At the PBEsol ΔSCF on r2SCAN+rVV10 geometries level, a C atom (in C6H20HfN3O3Sn; bonded to 3 H and N; one of 6 alike) of the adsorbed product of the step Hf-O-H* + Sn(NMe2)4 → Hf-O-Sn(NMe2)3* + HNMe2 (earlier: HfCl4 binds at O-H and loses Cl as HCl, then H2O replaces the grafted group's Cl with OH, releasing HCl (three times)) on SiO₂(101) (α-cristobalite, single SiOH: 4.9 nm⁻²) (adsorbed at a surface density of 0.61 × 10¹⁴ per cm²) (remark: not checked against measurements; the product may have lower forms) shows a core-level C 1s binding-energy shift (relative to C bonded to 3 H and N in gaseous Sn(NMe2)4) of 0.43 eV.
At the PBEsol ΔSCF on r2SCAN+rVV10 geometries level, a C atom (bonded to H, 2 C and Ru, and to 2 Ru of the surface) of intact adsorbed (benzene)(1,3-cyclohexadiene)ruthenium on clean Ru(0001) (adsorbed at a surface density of 0.99 × 10¹⁴ per cm²) (remark: not checked against measurements; partly dissociated, with a bond stretched by over 18%; at best metastable, as a reacted form is lower) shows a core-level C 1s binding-energy shift (relative to C bonded to H, 2 C and Ru in gaseous Ru(C6H6)(chd), 1.42, 1.43 and 2.13 Å from its heavy neighbours, after adding the adsorbate-free surface's work function) of 0.15 eV.